Computed values

With LDA, we obtain for a (11-20)-oriented Pb2CGe surface (R3m) (4.9 Å film) a work function of 4.22 eV.